DFT results

- HfW5Ga2 in P-4m2: PBEsol minimum optical phonon frequency ω_min at the Γ point (imaginary modes negative) 81.32 cm-1
- orthorhombic Mg2SiO4 in Cmc21: PBEsol minimum optical phonon frequency ω_min at the Γ point (imaginary modes negative) 99.16 cm-1, average ε∞ 3.324, static refractive index n(0) averaged over directions 1.823 [experimental value: Mg2SiO4 (forsterite): refractive index = 1.67 (at 589 nm, single value for birefringent crystal)]
- orthorhombic Al4NPAs2 in Amm2, lattice fixed to that of Ga4NPAs2: PET-MAD-S 1.6 (machine-learned potential) minimum optical phonon frequency ω_min at the Γ point (imaginary modes negative) 92.62 cm-1
- orthorhombic MgVO3 in Cmcm, (100) biaxial strain, ε∥ = +1.6%, ε⊥ = 0: PET-OMat-S (machine-learned potential) minimum optical phonon frequency ω_min at the Γ point (imaginary modes negative) 106.8 cm-1
- cubic PdIn2 in Fm-3m: MACE-MPA-0 (machine-learned potential) minimum optical phonon frequency ω_min at the Γ point (imaginary modes negative) 121.5 cm-1
- RbTaSBr4 in C2: optB88-vdW minimum optical phonon frequency ω_min at the Γ point (imaginary modes negative) 44.03 cm-1
- monoclinic MgCuAl4 in C2/m, lattice fixed to that of MgAgAl4: PBEsol minimum optical phonon frequency ω_min at the Γ point (imaginary modes negative) 40.44 cm-1
- trigonal Hg3Zn5S5Se3 in P3m1, +1.2% equibiaxial strain in (0001): PET-OMAD-S (machine-learned potential) minimum optical phonon frequency ω_min at the Γ point (imaginary modes negative) 16.78 cm-1
- tetragonal FePtNi in I4mm: PBEsol minimum optical phonon frequency ω_min at the Γ point (imaginary modes negative) 133.9 cm-1
- tetragonal HfZrLi2 in P4mm: r2SCAN minimum optical phonon frequency ω_min at the Γ point (imaginary modes negative) 134.4 cm-1
- Mg2YNi2 in I4/mmm: HISS minimum optical phonon frequency ω_min at the Γ point (imaginary modes negative) 93.12 cm-1
- rhombohedral BiAlO3 in R3c: PBEsol minimum optical phonon frequency ω_min at the Γ point (imaginary modes negative) 81.43 cm-1, average ε∞ 6.206, static refractive index n(0) averaged over directions 2.491, ne − no -0.062
- trigonal K2SnH6 in P-3m1: r2SCAN minimum optical phonon frequency ω_min at the Γ point (imaginary modes negative) 97.67 cm-1, average ε∞ 3.350, static refractive index n(0) averaged over directions 1.830
- cubic CoCu7 in Fm-3m: HSE06 (remark: not the ground state; doubtful) minimum optical phonon frequency ω_min at the Γ point (imaginary modes negative) 107.5 cm-1
- tetragonal Ti3Mn2Fe in P4/mmm, +3% equibiaxial strain in (001): r2SCAN (remark: doubtful) minimum optical phonon frequency ω_min at the Γ point (imaginary modes negative) 97.67 cm-1
- tetragonal BaMgAlSn2 in I-4m2, +0.75% shear deformation between [001] and [100]: r2SCAN minimum optical phonon frequency ω_min at the Γ point (imaginary modes negative) 45.28 cm-1